First-principles data

Task: estimate the PBEsol on HSE06 bands + spin-orbit coupling result for GeSi2 (P-3m1, no. 164) (at 1.5 gigapascals) (remark: doubtful).
Answer: electron mobility at 300 K (mean over directions) 1357 cm²/(V s), electron mobility at 300 K (in the basal plane) 1377 cm²/(V s), electron mobility at 300 K (along c) 1317 cm²/(V s), hole mobility at 300 K (mean over directions) 1300 cm²/(V s), hole mobility at 300 K (in the basal plane) 1438 cm²/(V s) and hole mobility at 300 K (along c) 1024 cm²/(V s)